Calculated properties

Task: estimate the r2SCAN+rVV10 result for Cs3SbS3 (space group P2_13) (evaluated at temperature T = 300 K).
Answer: size of cubic forces relative to harmonic forces in per cent for classical thermal motion 25, 4ph percentage of the scattering rate of heat-carrying modes 19 and tunnelling contribution as a percentage of thermal conductivity 51